Relaxed structures from a DFT study of the aqueous cleavage of the Si-Si bond of Si(NH2)3-SiH3 (a cluster model of silicon-rich nitride) by F⁻; 3 further explicit waters

They can include metastable forms and fragments. Learned potentials proposed many of the starting structures.

The reactants' complex (1 F, 15 H, 3 N, 3 O and 2 Si atoms, charge -1, singlet), relaxed in B3LYP-D4 in a continuum of water:
24
pbc="F F F"
N 1.634 0.416 0.063
Si 0.046 1.098 -0.09
N -0.862 0.613 1.307
N -0.701 0.372 -1.477
Si 0.13 3.445 -0.289
F -0.142 -3.524 0.279
O -2.073 -2.102 -0.793
O 0.058 -1.938 2.364
O 1.753 -2.275 -1.042
H 1.946 0.225 1.016
H 2.393 0.878 -0.441
H -1.843 0.383 1.14
H -0.807 1.212 2.133
H 1.043 -2.771 -0.553
H -0.062 0.012 -2.188
H 0.579 4.084 0.981
H 1.077 3.869 -1.36
H -1.206 4.013 -0.626
H -1.358 -2.663 -0.388
H -1.619 -1.256 -1.012
H -1.442 0.898 -1.943
H -0.013 -2.559 1.591
H 1.705 -1.361 -0.677
H -0.238 -1.069 2.004

The products' complex (1 F, 15 H, 3 N, 3 O and 2 Si atoms, charge -1, singlet), relaxed in B3LYP-D4 in a continuum of water:
24
pbc="F F F"
N -1.887 -0.927 2.232
Si -0.88 -0.869 0.799
N -1.669 -1.058 -0.755
N -1.502 1.16 0.664
Si 1.271 0.873 -2.7
F -0.602 -2.584 0.892
O 0.664 -0.388 0.897
O 2.572 -1.854 0.006
O 1.606 1.957 1.305
H -1.754 -1.726 2.848
H 1.435 2.467 0.501
H -1.438 -1.905 -1.271
H -1.705 -0.273 -1.4
H -2.515 1.278 0.593
H -1.191 1.697 1.477
H 2.446 0.972 -1.802
H 0.911 -0.549 -2.904
H 1.608 1.484 -4.011
H 1.199 1.03 1.123
H 2.647 -2.611 0.604
H -1.087 1.614 -0.153
H 0.125 1.604 -2.107
H -2.041 -0.09 2.788
H 1.787 -1.301 0.375

An intermediate (1 F, 15 H, 3 N, 3 O and 2 Si atoms, charge -1, singlet), relaxed in B3LYP-D4 in a continuum of water:
24
pbc="F F F"
N 1.626 0.025 -0.183
Si 0.145 0.706 0.505
N -1.438 0.52 -0.275
N -0.125 -0.803 1.54
Si 0.346 2.322 2.229
F 0.397 2.123 -0.611
O -1.456 -0.591 -2.808
O 1.027 -1.735 -2.289
O -0.295 -3.041 -0.054
H 2.294 0.694 -0.559
H 2.12 -0.66 0.388
H -1.88 1.394 -0.558
H -2.122 -0.048 0.224
H 0.645 -0.982 2.189
H -0.96 -0.736 2.126
H 1.665 3.032 2.208
H -0.673 3.416 2.126
H 0.212 1.808 3.631
H -1.442 0.166 -3.412
H -1.431 -0.185 -1.886
H 0.176 -1.378 -2.63
H 1.27 -1.08 -1.574
H 0.149 -2.74 -0.872
H -0.253 -2.226 0.545

An intermediate (1 F, 15 H, 3 N, 3 O and 2 Si atoms, charge -1, singlet), relaxed in B3LYP-D4 in a continuum of water:
24
pbc="F F F"
N -1.983 0.604 -1.95
Si -1.616 0.359 -0.298
N -1.09 -1.271 -0.15
N -0.529 1.548 0.233
Si 0.818 -0.27 3.168
F -2.913 0.59 0.67
O 0.657 0.466 -3.252
O 3 0.025 0.648
O 1.548 -1.337 -1.303
H -2.365 1.509 -2.224
H -2.465 -0.138 -2.459
H -0.868 -1.58 0.799
H -1.647 -1.992 -0.613
H -0.443 1.728 1.232
H 0.384 1.61 -0.213
H 0.928 -0.674 4.64
H -0.084 0.947 3.39
H -0.313 -1.239 2.811
H 1.077 -0.162 -2.62
H -0.249 0.572 -2.885
H 2.408 -0.049 1.46
H 3.019 0.976 0.454
H 2.086 -0.852 -0.633
H 0.643 -1.372 -0.905
